First-principles data

With r2SCAN, we obtain for Li4MoO5 [P-1] a shear modulus of 57.1 GPa, a Young's modulus E of 141 GPa, a Poisson ratio (ν) of 0.23, a D_calc of 3.85 g/cm3, a modulus of hydrostatic compression of 83.5 GPa and an A^U of 2.4. Calculations on ScCo2GeC [Cmcm] with r2SCAN yield a shear modulus of 75.5 GPa, a Young's modulus E of 199 GPa, a Poisson ratio (ν) of 0.32, a D_calc of 6.59 g/cm3, a modulus of hydrostatic compression of 180 GPa and an A^U of 0.44. With r2SCAN, we obtain for Pt5CuP [P4/mmm] a shear modulus of 72.0 GPa, a Young's modulus E of 196 GPa, a Poisson ratio (ν) of 0.36, a D_calc of 17.1 g/cm3, a modulus of hydrostatic compression of 235 GPa and an A^U of 0.60. With r2SCAN, we obtain for W2Co5Rh [Amm2] a shear modulus of 131 GPa, a Young's modulus E of 334 GPa, a Poisson ratio (ν) of 0.28, a D_calc of 13.2 g/cm3, a modulus of hydrostatic compression of 251 GPa and an A^U of 0.16. With r2SCAN, we obtain for Na4SiO4 [P-1] a shear modulus of 35.1 GPa, a Young's modulus E of 89.1 GPa, a Poisson ratio (ν) of 0.27, a D_calc of 2.69 g/cm3, a modulus of hydrostatic compression of 64.4 GPa and an A^U of 0.47. When it is measured, the density is 2.5 g/cm³. Calculations on Rb3Cu8S6 [C2/m] with r2SCAN yield a shear modulus of 18.9 GPa, a Young's modulus E of 49.7 GPa, a Poisson ratio (ν) of 0.31, a D_calc of 4.87 g/cm3, a modulus of hydrostatic compression of 43.4 GPa and an A^U of 0.74. Calculations on AgSbH2Cl8 [C2/m] with r²SCAN+rVV10 yield a shear modulus of 6.8 GPa, a Young's modulus E of 17.4 GPa, a Poisson ratio (ν) of 0.28, a D_calc of 3.05 g/cm3, a modulus of hydrostatic compression of 11.9 GPa and an A^U of 2.1. Calculations on AgF2 [I4/mcm] with r2SCAN yield a shear modulus of 18.2 GPa, a Young's modulus E of 49.9 GPa, a Poisson ratio (ν) of 0.37, a D_calc of 5.85 g/cm3, a modulus of hydrostatic compression of 62.5 GPa and an A^U of 0.21. When AgF2 (orthorhombic, Pbca) is measured, the density is 5.942 g/cm³.